First-principles data

When the (10-10) surface of 4H-SiC [P6<sub>3</sub>mc] (5.3 Å thick hydrogen-passivated film) is calculated with r²SCAN, the slab thickness between the outermost non-H nuclei is 4.406 angstrom and the minimum interatomic distance excluding H atoms is 1.871 angstrom.